Calculated properties

PBEsol run on Mg₂Y₂Rh₄SnSi₃ (space group #1) finished: average volume per atom = 17.2 Å³ per atom
PBEsol run on Rb₂NbVS₄ (space group #187) finished: ρ_calc = 4.659 g/cm³, average nearest-neighbor distance = 2.628 Å, cell parameter a = 3.391 Å, unit-cell edge length c = 15.86 Å, mean Rb-site bond distance (CN = 6) = 3.171 Å
PBEsol run on YMnC₂ (space group #63), ↑↑ spin arrangement finished: magnetic moment = 0.40 μ_B/atom
r2SCAN+D3(BJ) run on C₅H₆N₂O₄ (space group #2), +3% equibiaxial strain in (010), other strain components zero finished: energy difference ΔE with respect to the unstrained lattice = 1.279 meV/atom, average in-plane stress (tensile positive) = 0.700 GPa
HSE06 run on Ba₂Mg₆In (space group #164) (remark: without LO-TO splitting) finished: highest Γ-point phonon frequency = 231 cm-1
HSE06 run on La₂Ni₃MnGe₄ (space group #115) finished: average volume per atom = 17.8 Å³ per atom
r2SCAN0 run on C₁₆H₁₀HgN₄O₂ (space group #2) finished: calculated direct band gap = 3.716 eV
SevenNet-l3i5 (machine-learned potential) run on MoRu2Al6 (space group Fmmm), -1% biaxial strain in the (001) plane finished: energy difference ΔE with respect to the unstrained lattice = 2.023 meV/atom, average in-plane stress (tensile positive) = -2.250 GPa